Computed values

| Formula | Space group | Functional | Result |
|---|---|---|---|
| YPt2CuAl | I-4m2 | DFT-r2SCAN | interband ε2 (0.5 eV) 69; interband ε2 (0.75 eV) 67; interband ε2 (1 eV) 50; interband ε2 (1.25 eV) 22; interband ε2 (1.5 eV) 15; interband ε2 (2 eV) 12 |
| Ca<sub>2</sub>Pd<sub>2</sub>Sn | No. 43 | DFT-r2SCAN | interband ε2 (3 eV) 7.4; interband ε2 (5 eV) 5.4 |
| RhPdCu | No. 129 | DFT-r2SCAN | interband ε2 (0.5 eV) 153; interband ε2 (0.75 eV) 121; interband ε2 (1 eV) 65; interband ε2 (1.25 eV) 38; interband ε2 (1.5 eV) 34; interband ε2 (2 eV) 22 |
| PrAgSb2 | P4/nmm | r²SCAN+rVV10 | interband ε2 (0.5 eV) 21; interband ε2 (0.75 eV) 17; interband ε2 (1 eV) 14; interband ε2 (1.25 eV) 14; interband ε2 (1.5 eV) 17; interband ε2 (2 eV) 15 |